Computed values

Compound & Symmetry & Functional & ΔE$_f$ [eV per atom] \\
\hline
FeCo$_2$B & Pnma, #62 & DFT-r2SCAN & -0.18 \\
Zr3Te7 & Pmmn & r2SCAN+rVV10 & -0.93 \\